Computed values

Within LDA on r²SCAN+rVV10 geometries, a slab model of the orthorhombic Pca21 ZrO$_{2}$ (011) surface (free-standing, 12 cation layers) (polar axis along c, 3 H$_{2}$O adsorbed on each surface and 1 H⁺ transferred from the positive to the negative surface per 38 Å² cell) (remark: not checked against measurements; sensitive to the arrangement of H) is found to have a ΔE$_{vac}$ (P+ surface minus P− surface) of 0.38 eV.
Within LDA on r²SCAN+rVV10 geometries, a slab model of the orthorhombic Pca21 Hf$_{0.5}$Zr$_{0.5}$O$_{2}$ (001) surface (free-standing, 6 cation layers) (polar c axis, alternating Hf and Zr planes, 2 HCl adsorbed on each surface per 26 Å² cell, surfaces labeled by the as-cut polarization) (remark: not checked against measurements; the film left that phase as it relaxed, and what it became depends on the search; sensitive to the arrangement of H) is found to have a ΔE$_{vac}$ (P+ surface minus P− surface) of 0.00 eV.
a slab model of the orthorhombic Pca21 HfO$_{2}$ (001) surface (free-standing, 3 cation layers) (polar axis: c, adsorbates: none) was studied in LDA on r²SCAN+rVV10 geometries (remark: not checked against measurements; it may have no barrier to the lower form; only metastable), where its ΔE$_{vac}$ (P+ surface minus P− surface) equals -2.37 eV.
Within r²SCAN+rVV10, a (0001)-cut slab of B4 (wurtzite, P63mc) ZnO with 7 cationic layers and vacuum on both sides (clean surface) (remark: not checked against measurements; unsure, as the film's gap is nearly or fully closed in r2SCAN+rVV10) is found to have a ΔE$_{vac}$ (P+ surface minus P− surface) of -3.80 eV.
a (0001)-cut slab of B4 (wurtzite, P63mc) AlN with 4 cationic layers and vacuum on both sides (2×2 cell (33 Å²), adsorbed ion pairs at 3 per cell, F⁻ on the positive face, H⁺ on the negative face) was studied in PBEsol on r²SCAN+rVV10 geometries (remark: not checked against measurements; sensitive to the arrangement of H), where its ΔE$_{vac}$ (P+ surface minus P− surface) equals 4.77 eV.
a free-standing (0001) film of 10 cation layers cut from wurtzite (P63mc) GaN (bare) was studied in PBEsol on r²SCAN+rVV10 geometries (remark: not checked against measurements; the relaxation didn't fully converge; unsure, as the film's gap is nearly or fully closed in r2SCAN+rVV10), where its ΔE$_{vac}$ (P+ surface minus P− surface) equals -1.92 eV.